amorphous SiO2 surface with an OH density of 4.1 nm⁻², reaction O-[C5H13O2Si]* + Ru(EtCp)2 → O-Ru(EtCp)* + [C5H13O2Si]EtCp (Ru(EtCp)2 = bis(ethylcyclopentadienyl)ruthenium) at a full inhibitor layer of trimethoxy(propyl)silane (bound by Si(nPr)(OMe)3 + H* → SiC5H13O2* + CH4O; 2.8 per nm²), 1.45 nm² cell, gas at 10 Pa / transition-state theory on rev-vdW-DF2//r2SCAN+rVV10 (remark: not checked against measurements; from a constrained structure, not a true saddle; one patch of a glass that a learned potential made; the final products' energy is unknown; the slab has a lower form; with estimated vibrations) / log10 of the site-normalised net rate (s⁻¹) at 150 °C, parallel reactions not considered: -65.4 / log10 of the site-normalised net rate (s⁻¹) at 250 °C, parallel reactions not considered: -53.6 / log10 of the site-normalised net rate (s⁻¹) at 350 °C, parallel reactions not considered: -45.5
Ru (0001), bare, reaction AlEt3 → AlEt2* + Et* (AlEt3 = triethylaluminium) at a full inhibitor layer of aniline (bound by aniline → C6H6N* + ½ H2; 1.9 per nm²), 1.57 nm² cell, gas at 10 Pa / transition-state theory on rev-vdW-DF2//r2SCAN+rVV10 (remark: not checked against measurements; from a constrained structure, not a true saddle; with estimated vibrations) / log10 of the site-normalised net rate (s⁻¹) at 150 °C, parallel reactions not considered: 4.3 / log10 of the site-normalised net rate (s⁻¹) at 250 °C, parallel reactions not considered: 4.3 / log10 of the site-normalised net rate (s⁻¹) at 350 °C, parallel reactions not considered: 2.4
amorphous Si3N4 with 4.3 NH2 and 4.3 NH per 100 Å² of surface, reaction RuO4 → RuO4* (in which the surface's Si-N bond parts) at a full inhibitor layer of butanoic acid (bound by nPrCOOH + NH2* → C4H7O2* + NH3; 4.3 per nm²), less one molecule per cell,, 1.16 nm² cell, gas at 10 Pa / transition-state theory on rev-vdW-DF2//r2SCAN+rVV10 (remark: not checked against measurements; from a constrained structure, not a true saddle; its edge-sharing tetrahedra may be unusually reactive; one patch of a glass that a learned potential made; other bonds change too; the final products' energy is unknown; the slab has a lower form; with estimated vibrations) / log10 of the site-normalised net rate (s⁻¹) at 150 °C, parallel reactions not considered: -50.4 / log10 of the site-normalised net rate (s⁻¹) at 250 °C, parallel reactions not considered: -40.6 / log10 of the site-normalised net rate (s⁻¹) at 350 °C, parallel reactions not considered: -33.9
W (110), bare, reaction Hf(MeCp)2Me(OMe) → C14H19HfO* + H* (by C-H scission; Hf(MeCp)2Me(OMe) = methoxo(methyl)bis(methylcyclopentadienyl)hafnium) at a full inhibitor layer of 3-hexyne (bound by hexyne → C6H9* + ½ H2; 3.4 per nm²), less one molecule per cell,, 1.48 nm² cell, gas at 10 Pa / transition-state theory on rev-vdW-DF2//r2SCAN+rVV10 (remark: not checked against measurements; an unconfirmed saddle; assumes that the H is carried off; with estimated vibrations) / log10 of the site-normalised net rate (s⁻¹) at 150 °C, parallel reactions not considered: -5.9 / log10 of the site-normalised net rate (s⁻¹) at 250 °C, parallel reactions not considered: -5.6 / log10 of the site-normalised net rate (s⁻¹) at 350 °C, parallel reactions not considered: -5.4
amorphous HfO2 surface with an OH density of 6.7 nm⁻², reaction O-[C5H13O2Si]* + Hf(NMe2)4 → O-Hf(NMe2)3* + [C5H13O2Si]NMe2* (Hf(NMe2)4 = tetrakis(dimethylamido)hafnium) at a full inhibitor layer of trimethoxy(propyl)silane (bound by Si(nPr)(OMe)3 + H* → SiC5H13O2* + CH4O; 2.5 per nm²), 1.19 nm² cell, gas at 10 Pa / transition-state theory on rev-vdW-DF2//r2SCAN+rVV10 (remark: not checked against measurements; from a constrained structure, not a true saddle; one patch of a glass that a learned potential made; the final products' energy is unknown; with estimated vibrations) / log10 of the site-normalised net rate (s⁻¹) at 150 °C, parallel reactions not considered: -44.9 / log10 of the site-normalised net rate (s⁻¹) at 250 °C, parallel reactions not considered: -37.8 / log10 of the site-normalised net rate (s⁻¹) at 350 °C, parallel reactions not considered: -33.0
amorphous Al2O3 surface with an OH density of 7.2 nm⁻², reaction SiH4 → SiH3* + H*, 1.11 nm² cell, gas at 10 Pa / transition-state theory on optB88-vdW//r2SCAN+rVV10 (remark: r2SCAN+rVV10 missed its lab check on sticking probabilities; includes a surface proton's move; one patch of a glass that a learned potential made; the product can fall back, so it assumes a further step that takes 1 s; the slab has a lower form; with estimated vibrations) / log10 of the site-normalised net rate (s⁻¹) at 150 °C, parallel reactions not considered: -17.1 / log10 of the site-normalised net rate (s⁻¹) at 250 °C, parallel reactions not considered: -16.5 / log10 of the site-normalised net rate (s⁻¹) at 350 °C, parallel reactions not considered: -16.1 / log10 of the site-normalised net rate (s⁻¹) at 450 °C, parallel reactions not considered: -15.8